First-principles data

[Ru(CH2N5)(H2O)5]⁺(aq), octahedral, singlet, ligand bound by 1 ring N; ligand, in any protonation state: 5-aminotetrazolate by B3LYP-D4/C-PCM with 12 explicit outer waters → average Ru–N(ring) bond length 2.014 Å, average Ru–O distance to the coordinated water molecules 2.161 Å, number of solute–outer water hydrogen bonds with the solute as donor 9, number of solute–outer water hydrogen bonds with the solute as acceptor 8